## cubic antiperovskite Ca₃GeO (Pm-3m)
PBEsol results
remark: doubtful
polycrystalline shear modulus in the Voigt-Reuss-Hill approximation: 51.80 GPa
Hill-averaged Young's modulus: 122.1 GPa
elastic tensor component C11: 131.4 GPa
elastic tensor component C12: 29.29 GPa
elastic tensor component C44: 52.31 GPa
Poisson's ratio (Voigt–Reuss–Hill average): 0.179

## ordered Mg₀.₇₅Zn₀.₂₅F₂ (Immm)
SevenNet-l3i5 (machine-learned potential) results
polycrystalline shear modulus in the Voigt-Reuss-Hill approximation: 45.51 GPa
Hill-averaged Young's modulus: 117.0 GPa
highest phonon frequency at q = 0 for the cell used in the calculation: 493.0 cm⁻¹
MgF₂–ZnF₂ mixing energy (P42/mnm endmembers as reference): 1.540 meV per atom
Poisson's ratio (Voigt–Reuss–Hill average): 0.285
longitudinal wave velocity of the polycrystalline aggregate: 6.599 km/s

## MgO (Fm-3m)
PET-MAD-S 1.6 (machine-learned potential) results
polycrystalline shear modulus in the Voigt-Reuss-Hill approximation: 137.0 GPa
Hill-averaged Young's modulus: 320.9 GPa
elastic tensor component C11: 310.5 GPa
elastic tensor component C12: 88.61 GPa
elastic tensor component C44: 157.8 GPa
Poisson's ratio (Voigt–Reuss–Hill average): 0.171
measured: shear modulus 131 GPa (periclase, 298 K, isotropic aggregate (VRH)), Young's modulus 310 GPa (ceramic, typical value), C11 286 GPa (single crystal, 293 K, ultrasonic), C12 95.1 GPa (293 K), C44 156 GPa (cubic, single crystal, 298 K), Poisson's ratio 0.182 (rock salt, 298 K, Hill average of single-crystal elastic constants, ultrasonic pulse)

## HgCd₄TeSe₄ (Cm)
PET-OMat-S+D3(BJ) (machine-learned potential) results
polycrystalline shear modulus in the Voigt-Reuss-Hill approximation: 13.12 GPa
Hill-averaged Young's modulus: 36.00 GPa
highest phonon frequency at q = 0 for the cell used in the calculation: 190.6 cm⁻¹
Cd₄HgTe₅–Cd₄HgSe₅ mixing energy (Imm2 endmembers as reference): 9.550 meV per atom
Poisson's ratio (Voigt–Reuss–Hill average): 0.372
longitudinal wave velocity of the polycrystalline aggregate: 3.260 km/s

## Cd₃Na₂Se₂S₂ (Cmm2)
PET-OMAD-S (machine-learned potential) results
polycrystalline shear modulus in the Voigt-Reuss-Hill approximation: 12.87 GPa
Hill-averaged Young's modulus: 34.63 GPa
highest phonon frequency at q = 0 for the cell used in the calculation: 324.6 cm⁻¹
Na₂Cd₃S₄–Na₂Cd₃Se₄ mixing energy (P-43m endmembers as reference): -0.285 meV per atom

## ordered In₀.₆Ga₀.₄As (Imm2)
SevenNet-l3i5 (machine-learned potential) results
polycrystalline shear modulus in the Voigt-Reuss-Hill approximation: 24.91 GPa
Hill-averaged Young's modulus: 64.40 GPa
Poisson's ratio (Voigt–Reuss–Hill average): 0.292
empirical Vickers hardness estimate: 3.762 GPa
longitudinal wave velocity of the polycrystalline aggregate: 4.026 km/s
speed of sound (shear waves, polycrystal): 2.181 km/s

## In2S3 (R-3c)
PBE results
polycrystalline shear modulus in the Voigt-Reuss-Hill approximation: 22.69 GPa
Hill-averaged Young's modulus: 61.52 GPa
elastic tensor component C11: 113.0 GPa
elastic tensor component C12: 64.69 GPa
elastic tensor component C13: 45.81 GPa
elastic tensor component C33: 103.5 GPa

## ZnCd₂MgTe₃S (P1)
PET-OMat-S (machine-learned potential) results
polycrystalline shear modulus in the Voigt-Reuss-Hill approximation: 16.15 GPa
Hill-averaged Young's modulus: 42.73 GPa
highest phonon frequency at q = 0 for the cell used in the calculation: 309.6 cm⁻¹
MgCd₂ZnTe₄–MgCd₂ZnS₄ mixing energy (I-4 endmembers as reference): 18.86 meV per atom
Poisson's ratio (Voigt–Reuss–Hill average): 0.323
longitudinal wave velocity of the polycrystalline aggregate: 3.564 km/s

## Pd2Ni3 (Immm)
MEAM (force field) results
polycrystalline shear modulus in the Voigt-Reuss-Hill approximation: 62.25 GPa
Hill-averaged Young's modulus: 168.0 GPa

## MoW₂Si₄Ge₂ (C2)
PET-MAD-S 1.6+D3(BJ) (machine-learned potential) results
polycrystalline shear modulus in the Voigt-Reuss-Hill approximation: 150.1 GPa
Hill-averaged Young's modulus: 357.8 GPa
highest phonon frequency at q = 0 for the cell used in the calculation: 419.7 cm⁻¹
W₂MoSi₆–W₂MoGe₆ mixing energy (C222 endmembers as reference): 30.12 meV per atom

## SnZn₂Cd₂GeO₈ (Pmm2)
PBEsol results
polycrystalline shear modulus in the Voigt-Reuss-Hill approximation: 41.22 GPa
Hill-averaged Young's modulus: 113.2 GPa
highest phonon frequency at q = 0 for the cell used in the calculation: 717.0 cm⁻¹
CdZnSnO₄–CdZnGeO₄ mixing energy (Pmma endmembers as reference): 7.857 meV per atom
Poisson's ratio (Voigt–Reuss–Hill average): 0.373
longitudinal wave velocity of the polycrystalline aggregate: 5.619 km/s

## ordered Ta₀.₅Nb₀.₅W (P2/m)
PET-MAD-S 1.6 (machine-learned potential) results
polycrystalline shear modulus in the Voigt-Reuss-Hill approximation: 71.77 GPa
Hill-averaged Young's modulus: 190.5 GPa